Computed values

crystal	space group	system	theory	remark	result	experiment
Au1 Mg1 Sc1	P-62m, hexagonal	-	DFT (LDA)	-	DOS near E_F (about ±0.2 eV) 0.922 states/eV per atom	-
Ag1 Co3 Cu4	Cm, monoclinic	-	hybrid DFT (HSE06)	doubtful: the cells may be in different spin or electronic states, so their differences needn't come from the stated change	DOS near E_F (about ±0.2 eV) 0.260 states/eV per atom; spin polarisation near the Fermi level -16.14 %; maximum site-projected spin moment 2.256 μB	-
ordered Sn0.75Ge0.25O2	C222, orthorhombic	-	DFT (r2SCAN)	-	CBM effective mass 0.25 m₀	-
Al4 Ce1 Ge2 Ir1	P4/mmm, tetragonal	-	mBEEF	-	spin polarisation near the Fermi level 61.33 %; maximum site-projected spin moment 1.044 μB	-
cubic Si3N4	-	-1.6% uniaxial deformation along [110]	hybrid DFT (HSE06)	-	theoretical density 4.115 g/cm³; mean distance to the closest neighbouring atom 1.788 angstrom; distance from nitrogen to the closest atom in its first coordination shell 1.755 angstrom; maximum distance from N to its first-shell neighbors 1.878 angstrom; strain averaged over the two transverse directions 0.259 %	unstrained Si3N4 (γ, Fd-3m): density 4 g/cm³
HfNiSiAs	P4/nmm	-	DFT (PBEsol)	-	net spin moment 0.04 μB per atom	-
Cd1 In1 P1 S1	R3m, rhombohedral	-	DFT (PBEsol)	-	Voigt–Reuss–Hill shear modulus 25.00 GPa; polycrystalline Young's modulus (Hill) 66.31 GPa; C11 104.0 GPa; C12 46.25 GPa; C13 40.48 GPa	-
Co6 Pd1 Pt1	Cm, monoclinic	-	hybrid DFT (HSE06)	-	DOS near E_F (about ±0.4 eV) 0.219 states/eV per atom; spin polarisation near the Fermi level -33.90 %; maximum site-projected spin moment 2.216 μB	-
As2 Be1	C2/c, monoclinic	under biaxial strain of +1.6% in the (001) plane	hybrid DFT (HSE06)	-	volume per atom 19.1 Å3/atom	-
Bi3 Ni1 Rh4 Sr2	P-4m2, tetragonal	same cell size and shape as Sr2Rh4NiSb3	DFT (r2SCAN)	-	DOS near E_F (about ±0.2 eV) 0.620 states/eV per atom; spin polarisation near the Fermi level -12.44 %; maximum site-projected spin moment 0.743 μB	-
As1 Ba1 Mn1	P4/nmm, tetragonal	-	rev-vdW-DF2+SOC	-	DOS near E_F (about ±0.2 eV) 0.671 states/eV per atom; maximum site-projected spin moment 1.929 μB; largest orbital moment magnitude on any atom 0.028 μB	-
Ca1 La1 Te4 Y2	Imma, orthorhombic	Imma atomic arrangement with 46% mixed pairs	DFT (r2SCAN)	-	formation enthalpy -1.70 eV atom⁻¹	-
ordered Hg0.75Zn0.25Se	Amm2, orthorhombic	under biaxial strain of +0.5% in the (100) plane	hybrid DFT (HSE06)	-	calculated E_g^dir 0.265 eV	-
Ag1 Au1	Pm-3m, cubic	-	PBEsol+SOC	-	DOS near E_F (about ±0.2 eV) 0.275 states/eV per atom; average v_F 13.16 10⁵ m/s	-
Cd6 Mn1 Te7	R3m, rhombohedral	-	DFT (PBEsol)	-	net spin moment 0.36 μB per atom	-
Fe5 Pd4 Ru1	Cmmm, orthorhombic	under biaxial strain of -2% in the (100) plane	DFT (PBEsol)	-	net spin moment 1.46 μB per atom	-